DFT-r2SCAN predicts that a regular Si-Si bond with added 2 H near the interface of SiO2 on Si(001) (distance from interface 2 into the amorphous SiO2: 0.2 Å) (remark: one site in one model; one charge is only metastable; the passivant doesn't stay bonded at the defect; the defect moves or rebonds away from this site; the same calculation in HSE06 missed its lab check) has a (+2/+1) charge transition level above the Si VBM of -0.29 eV and a (+1/0) charge transition level above the Si VBM of -1.50 eV.